r²SCAN predicts that a neutral aluminum antisite on the titanium site in monoclinic ZrTi2Al5 (space group C2/m) (32-atom supercell) has a density of states within about 0.4 eV of the Fermi level of 0.437 states/eV per atom.
optB88-vdW predicts that an iridium-on-silver substitution in monoclinic Ag2CO3 (on 1 of 12 sublattice sites) (remark: doubtful: it includes the strain energy of another functional's geometry) has a substitution energy of 2.77 eV.
r²SCAN predicts that a (100)-oriented orthorhombic Au2SnBi surface (space group Pmmn) (4.4 Å thick) has a mean distance to the nearest neighbour of 2.744 Å, a distance between the film's outermost nuclei of 2.919 Å and a shortest distance between two atoms of 2.700 Å.
r²SCAN predicts that the neutral rhodium vacancy in monoclinic Y6RhZn (space group C2/m) (32-atom supercell) has a density of states within about 0.4 eV of the Fermi level of 1.222 states/eV per atom.
BEEF-vdW predicts that monoclinic Ir3Al4 (space group C2/m) has a volume of 15.2 Å³ per atom.
GGA-PBEsol predicts that a (100)-oriented tetragonal MoCo2Ni surface (space group I-4m2) (7.1 Å thick) has a surface energy of 3.13 J/m².
r²SCAN predicts that the (010) surface of RbO3 (space group P21/c) (11.3 Å film) has an electron affinity of 4.00 eV.
HISS gives a slab model of the (111) surface of Rb2ZrBr6 (~12 Å thick, indexed on the ordered crystal's axes, outermost Rb replaced by Tl) an ionization potential of 8.03 eV.
DD-r2SCANH predicts that an indium-on-silicon substitution (site 5 of 5) in triclinic CaSi2O5 (on 1 of 8 sublattice sites) (remark: doubtful) has a theoretical widest gap near the Fermi level of 4.628 eV.
vdW-DF-cx predicts that K2TeBr4I2 (space group C2/m) has a theoretical band gap of 1.94 eV.
BEEF-vdW predicts that a (11-20)-oriented trigonal Ba2Rh surface (space group P-3m1) (6.6 Å thick) has a density of states within about 0.2 eV of the Fermi level of 0.891 states/eV per atom.
r²SCAN predicts that orthorhombic Mg2HgZn2Te5 (space group Imm2) has an energy of formation of -0.68 eV per atom.
GGA-PBEsol gives a selenium-on-phosphorus substitution (site 3 of 6) in orthorhombic In3Ga4P6As (space group Imm2) (on 1 of 12 sublattice sites) a substitution energy of 0.50 eV.
r²SCAN gives a gold-on-silver substitution in monoclinic Ti2AgAl3 (space group C2/m) (on 1 of 6 sublattice sites) a lattice constant a of 3.947 Å, a lattice constant b of 12.42 Å, a lattice constant c of 3.921 Å, a mean distance from the doped site to its 12 nearest neighbours of 2.834 Å and a change in volume per atom of -0.152 %.
GGA-PBEsol predicts that MgRhCoSi (space group F-43m) has a density of states within about 0.2 eV of the Fermi level of 0.450 states/eV per atom, a mean Fermi velocity of 3.397 10⁵ m/s, a shear modulus (Hill average) of 78.16 GPa, a Young's modulus (Hill average) of 206.2 GPa, an elastic constant C11 of 279.2 GPa and an elastic constant C12 of 145.9 GPa.
HSE predicts that a (010)-oriented monoclinic SrLaO4 surface (space group Cm) (6.1 Å thick) has a density of states within about 0.2 eV of the Fermi level of 0.647 states/eV per atom.
HSE predicts that a (10-11)-oriented hexagonal close-packed Sn surface (10.2 Å thick) has a density of states within about 0.2 eV of the Fermi level of 0.521 states/eV per atom.
PBEsol+DMFT gives FeCo3Ni3 (space group R3m) a theoretical band gap of 0.00 eV.
vdW-DF-cx gives a (001) film of Sr2PdIn2 (about 11 Å thick (on the ordered crystal's own axes), with Sn for the outermost In) a work function of 3.31 eV.
HSE gives a (010)-oriented monoclinic AgGa2Al3 surface (space group C2/m) (8.7 Å thick) (remark: doubtful: it includes the strain energy of another functional's geometry) a surface energy of 0.71 J/m².
r²SCAN predicts that the neutral hafnium vacancy (site 1 of 2) in rhombohedral ScHf4N5 (space group R-3m) (30-atom supercell) has a mean outward shift of the defect site's first shell of neighbours of 0.084 Å and a largest shift of a host atom of 0.089 Å.
GGA-PBEsol predicts that rhombohedral Ba2MgAu (space group R3m) has an elastic Debye temperature of 89.51 K.
SOGGA predicts that monoclinic Li2UTe3 (space group C2/m) has a net moment of 0.33 μB per atom.
MS-PBEl predicts that a (110)-oriented tetragonal HfTa5Mo4 surface (space group P4/mmm) (9.1 Å thick) (remark: doubtful: it includes the strain energy of another functional's geometry) has a surface energy of 2.52 J/m².
GGA-PBEsol gives SrTe3 (space group P-421m) a mean electron mass of 0.18 electron masses.
PBEsol+D3(BJ) predicts that the (010) surface of RbGeF2Cl (space group P21/m) (18.0 Å film) has an electron affinity of 2.39 eV.
GW (G₀W₀@r2SCAN) predicts that monoclinic Li8TeSe3O16 (space group P2) has a theoretical widest gap near the Fermi level of 5.239 eV and a theoretical gap between filled and empty levels of 5.239 eV.
PBEsol+SOC predicts that tetragonal CoC4N6 (space group P42/mnm) has a net moment of 0.27 μB per atom.
GGA-PBEsol predicts that a slab model of the (110) surface of Ti6C5 (roughly 9 Å in thickness, outermost Ti sites occupied by Hf) has a density of states within about 0.2 eV of the Fermi level of 0.434 states/eV per atom.
r2SCAN+D3(BJ) predicts that a nanosheet of triclinic HgHI (space group P1) (layer number N = 1) has a cleavage energy of 0.09 J/m².
HSE gives a (100)-oriented tetragonal Mg2LaSnGe surface (space group I4mm) (11.0 Å thick) a work function of 3.71 eV.
DFT-LDA gives the (100) surface of NiAu2In (space group I4/mmm) (4.0 Å film) a density of states within about 0.2 eV of the Fermi level of 0.621 states/eV per atom.